Calculated properties

HSE06 ΔSCF run on SiO2 on 4H-SiC(11-20), O atom (bonded to 3 Si at 1.75 to 1.85 Å; 4.2 Å from the defect's centre; 0.6 Å into the amorphous SiO2 from the interface) at an O vacancy (charge +2; 1.7 Å into the amorphous SiO2 from the interface) in a stack (remark: atoms' shifts narrowly missed their lab check; one small model of the interface; a bond of the stack has broken) finished: O 1s core-level shift relative to the same atom in the defect-free structure = 2.56 eV